TiNbMo2 in P4/mmm, #123, Pb_{Mo} defect, sublattice concentration 1/16 by HSEsol → density of states within about 0.4 eV of the Fermi energy 0.815 states/eV per atom
NiAl6 in R-3, #148, (0001) surface plane, 11.2 Å thick film by DFT-PBEsol → surface energy γ 0.98 J m-2
BaGaAl in P4/nmm, #129, (100) surface plane, 4.4 Å thick film by hybrid DFT (HSE06) → conduction band minimum below the vacuum level 2.40 eV
ZrSnSe4, neutral Se vacancy (site 2 of 3) in a sheet, 36-atom cell by HISS → calculated largest gap near EF 0.985 eV, calculated energy gap between occupied and unoccupied states 0.985 eV
Mg4RhGa in I4/mcm, #140 by DFT (r2SCAN) → a-axis length 6.504 Å, c 10.85 Å
Ag7Zn2Ga2 in Imm2, #44, (010) surface plane, 11.7 Å thick film by PET-OMAD-S (machine-learned potential) → surface energy γ 0.92 J m-2
Hf3NbN4 in R-3m, #166 by PET-OMat-S (machine-learned potential) (remark: without LO-TO splitting) → highest phonon wavenumber at q = 0 (without LO–TO splitting) 532 cm^-1
CrWN2 in R3m, #160, (11-20) surface plane, 8.5 Å thick film by BEEF-vdW (remark: not the ground state) → density of states within about 0.2 eV of the Fermi energy 0.482 states/eV per atom, electron spin polarization in an energy window around EF 15.96 %, largest atomic spin magnetic moment 3.452 μ_B
AuHgS in C2/m, #12 by MACE-MPA-0 (machine-learned potential) → volume 26.5 Å³/atom
PtNiAgAl3 in P3m1, #156 by PET-OMat-S (machine-learned potential) → elastic constant C44 54.05 GPa, VRH Poisson's ratio 0.346, vL (polycrystal) 4.617 km/s, transverse acoustic velocity vT in polycrystalline form 2.242 km/s, Debye temperature from elastic wave velocities 305.0 K
Ni6Ga2N in Fm-3m by LAK (remark: doubtful: it includes the strain energy of another functional's geometry) → formation energy per atom -0.14 eV per atom
BaSr2RhO5 in Immm, #71, (010) surface plane, 5.9 Å thick film by DFT (r2SCAN) → ⟨dNN⟩ 2.125 Å, z_max − z_min of the slab's atomic positions 4.992 Å, closest atom–atom distance 1.941 Å
Ti4Pd in I4/mmm, (101) surface, 9.1 Å film by DFT-PBEsol → surface energy γ 2.10 J m-2
CsBrF6 in R-3m, (11-20) surface, 11.5 Å film by r²SCAN-L (remark: doubtful: it includes the strain energy of another functional's geometry) → surface energy γ 0.12 J m-2
Ba5Ga2Sb in Fmmm, #69, K_{Ba} defect (4-fold site), sublattice concentration 1/20 by DFT (r2SCAN) → density of states within about 0.4 eV of the Fermi energy 0.871 states/eV per atom
PtGaGe in F-43m, neutral Ge-on-Ga antisite, 24-atom cell by DFT (LDA) → density of states within about 0.4 eV of the Fermi energy 0.299 states/eV per atom